First-principles data

vdW-DF3-opt1 run on TaCu2 (P6/mmm), (11-20) surface, 8.4 Å film finished: density of states N(E) averaged over approximately EF ± 0.2 eV = 0.882 states/eV per atom
hybrid DFT (HSE06) run on Ni6SnTeSe (I4mm, No. 107), (100) face, 7.4 Å thick finished: density of states N(E) averaged over approximately EF ± 0.2 eV = 0.442 states/eV per atom
DFT (PBEsol) run on hexagonal Laves phase HfFe2, (10-10) face, 12.6 Å thick finished: density of states N(E) averaged over approximately EF ± 0.2 eV = 1.050 states/eV per atom, spin polarisation near the Fermi level = -9.81 %, largest atomic spin magnetic moment = 2.085 μB
hybrid DFT (HSE06) run on TaNbInC (P-6m2, No. 187), (11-20) face, 7.9 Å thick finished: density of states N(E) averaged over approximately EF ± 0.2 eV = 0.538 states/eV per atom
TM run on YRuSn2, (001) thin film, thickness: approx. 11 Å, indexing: ordered cell, substitution: Pb for outermost Sn finished: density of states N(E) averaged over approximately EF ± 0.2 eV = 0.599 states/eV per atom
DFT-LDA run on Ru2CoAl2 (I4/mmm, No. 139), (001) face, 7.0 Å thick finished: density of states N(E) averaged over approximately EF ± 0.2 eV = 1.053 states/eV per atom, spin polarisation near the Fermi level = -25.37 %, largest atomic spin magnetic moment = 1.713 μB, MCA energy (positive for easy-axis anisotropy) = 0.066 meV/atom, E_MCA/A of the film (> 0 for easy axis) = 0.576 mJ/m², orbital moment of the most magnetic element = 0.108 μB
DFT (PBEsol) run on Hf2TiC2 (C2/m, No. 12), (001) face, 17.6 Å thick finished: density of states N(E) averaged over approximately EF ± 0.2 eV = 0.459 states/eV per atom
DFT (r2SCAN) run on Cu7Al3 (C2/m, No. 12), (110) face, 14.3 Å thick finished: density of states N(E) averaged over approximately EF ± 0.2 eV = 0.280 states/eV per atom
hybrid DFT (HSE06) run on HfRh2Al5 (I4/mmm, No. 139), (100) face, 8.1 Å thick finished: density of states N(E) averaged over approximately EF ± 0.2 eV = 0.437 states/eV per atom
hybrid DFT (HSE06) run on LaPd5Ag2 (I4/mmm), (100) surface, 4.2 Å film finished: density of states N(E) averaged over approximately EF ± 0.2 eV = 0.220 states/eV per atom
DFT (PBEsol) run on IrNi3 (P4/mmm, No. 123), (110) face, 9.2 Å thick finished: density of states N(E) averaged over approximately EF ± 0.2 eV = 1.714 states/eV per atom, spin polarisation near the Fermi level = -19.45 %, largest atomic spin magnetic moment = 0.579 μB
DFT (r2SCAN) run on ZrRuPdGa (I-4m2, No. 119) finished: density of states N(E) averaged over approximately EF ± 0.2 eV = 0.281 states/eV per atom, average electron speed at the Fermi level = 6.697 10⁵ m/s
DFT (r2SCAN) run on CoPt4Ni (P4/mmm), (101) surface, 10.5 Å film finished: density of states N(E) averaged over approximately EF ± 0.2 eV = 0.754 states/eV per atom, spin polarisation near the Fermi level = -44.05 %, largest atomic spin magnetic moment = 2.285 μB
vdW-DF2 run on Y2NiAl4Si2 (I4/mmm, No. 139) (remark: doubtful) finished: density of states N(E) averaged over approximately EF ± 0.2 eV = 0.366 states/eV per atom
DFT-LDA run on MgHfNiZn (F-43m, No. 216), (110) face, 8.9 Å thick finished: density of states N(E) averaged over approximately EF ± 0.2 eV = 0.664 states/eV per atom
DFT (r2SCAN) run on BaAu2GaGe (P4/nmm, No. 129), (100) face, 9.2 Å thick finished: density of states N(E) averaged over approximately EF ± 0.2 eV = 0.525 states/eV per atom
DFT (PBEsol) run on Ta5Mo4Pt (P4/mmm, No. 123) finished: density of states N(E) averaged over approximately EF ± 0.2 eV = 0.753 states/eV per atom, VRH shear modulus G = 86.77 GPa, VRH-averaged elastic modulus E = 233.1 GPa, stiffness matrix element C11 = 387.0 GPa, stiffness matrix element C12 = 188.4 GPa, stiffness matrix element C13 = 165.8 GPa
PBEsol+D3(BJ) run on AuAl (I4/mcm, No. 140), (110) face, 12.3 Å thick (remark: doubtful) finished: density of states N(E) averaged over approximately EF ± 0.2 eV = 0.324 states/eV per atom
DFT (PBEsol) run on Ba2ZnAl2 (Immm, No. 71), (010) face, 6.8 Å thick (remark: doubtful) finished: density of states N(E) averaged over approximately EF ± 0.2 eV = 0.882 states/eV per atom
OFR2 run on Ni7In3 (C2/m, No. 12), (100) face, 6.5 Å thick finished: density of states N(E) averaged over approximately EF ± 0.2 eV = 1.132 states/eV per atom
WC run on V5Au (Cmmm, No. 65), (100) face, 8.7 Å thick finished: density of states N(E) averaged over approximately EF ± 0.2 eV = 1.268 states/eV per atom
DFT-LDA run on NbPt4Pd2, (110) thin film, thickness: approx. 11 Å, indexing: ordered cell, substitution: Au for outermost Pd finished: density of states N(E) averaged over approximately EF ± 0.2 eV = 0.675 states/eV per atom
SOGGA run on Mg2LaZn2Sn2, (11-20) thin film, thickness t ≈ 9 Å (ordered-cell indices) finished: density of states N(E) averaged over approximately EF ± 0.2 eV = 0.416 states/eV per atom
DFT (PBEsol) run on VRh5 (Cmmm, No. 65), (010) face, 16.9 Å thick finished: density of states N(E) averaged over approximately EF ± 0.2 eV = 0.946 states/eV per atom
DFT (PBEsol) run on EuPd3 (Pm-3m, No. 221), (111) face, 7.1 Å thick (remark: doubtful) finished: density of states N(E) averaged over approximately EF ± 0.2 eV = 2.745 states/eV per atom
r2SCAN+rVV10 run on MnGeSe4 (P2/m, No. 10), 2D sheet, 1-layer finished: density of states N(E) averaged over approximately EF ± 0.2 eV = 0.174 states/eV per atom, spin polarisation near the Fermi level = 0.28 %, largest atomic spin magnetic moment = 3.202 μB
DFT (r2SCAN) run on WMoGe4, (110) thin film, slab thickness of about 9 Å finished: density of states N(E) averaged over approximately EF ± 0.2 eV = 0.565 states/eV per atom
HSEsol run on Nb4VC5 (C2/m, No. 12), (110) face, 11.8 Å thick finished: density of states N(E) averaged over approximately EF ± 0.2 eV = 0.243 states/eV per atom
DFT (PBEsol) run on Ta2Nb7 (C2/m, No. 12) finished: density of states N(E) averaged over approximately EF ± 0.2 eV = 1.448 states/eV per atom
DFT (r2SCAN) run on Ta3W4 (I4/mmm, No. 139) finished: density of states N(E) averaged over approximately EF ± 0.2 eV = 0.517 states/eV per atom
DFT (PBEsol) run on Zr4NiS8 (C2/m, No. 12), (100) face, 8.4 Å thick finished: density of states N(E) averaged over approximately EF ± 0.2 eV = 0.396 states/eV per atom
DFT-LDA run on Ni2Se3S (C2/m, No. 12), 2D sheet, 2-layer stack finished: density of states N(E) averaged over approximately EF ± 0.2 eV = 0.538 states/eV per atom